With r²SCAN, we obtain for Ir2GeSb (space group #26) a reflectivity (450 nm) of 48 %, a reflectivity (550 nm) of 50 %, a reflectivity (633 nm) of 48 % and a reflectivity (650 nm) of 48 %. Calculations on HfAgSi (space group #187) with r²SCAN yield a mean atoms-in-molecules (AIM) basin volume for Hf of 14.5 Å³, a mean atoms-in-molecules (AIM) basin volume for Ag of 18.6 Å³ and a mean atoms-in-molecules (AIM) basin volume for Si of 17.9 Å³. With r²SCAN, we obtain for CaRhSi (space group #14) a V/N of 19 A^3/atom. With r²SCAN, we obtain for CaPd2P2 (space group #123) a ρλ along the worst axis of 18.4 ×10⁻¹⁶ Ω m². With r2SCAN+rVV10, we obtain for Ba3VBS7 (space group #62) a conduction-band density-of-states effective mass of 4.5 mₑ, a conduction band effective density of states N_c at 300 K of 2.4e+20 cm⁻³, an energy difference between the first and second conduction bands of 0.00 eV, an effective mass (holes) of 1.3 mₑ, a m_h* (DOS) of 3.3 mₑ and an effective density of states at the valence band edge at 300 K of 1.5e+20 cm⁻³. Calculations on Sr4PdCu3 (space group #25) with r²SCAN yield a Re(ε) at 633 nm of -7.1 and an Im(ε) at 633 nm of 12. Calculations on La2Rh2Ag (space group #71) with r²SCAN yield a V_zz at the Ag nucleus of 15.2 ×10²¹ V/m² and an EFG asymmetry parameter η at the Ag site of 0.61. Calculations on RbLiCoBr4 (space group #11) with r2SCAN+U+rVV10 shifted to the HSE06 gap yield a direct absorption edge (α = 1 μm⁻¹) of 4.20 eV, a computed optical absorption onset relative to E_g of 0.34 eV, a direct absorption edge (α = 10 μm⁻¹) of 4.89 eV, a coefficient of direct absorption for 589 nm light of 0.00 per μm and an ideal solar cell efficiency η (thickness L = 0.5 μm, direct absorption) of 0.0 %.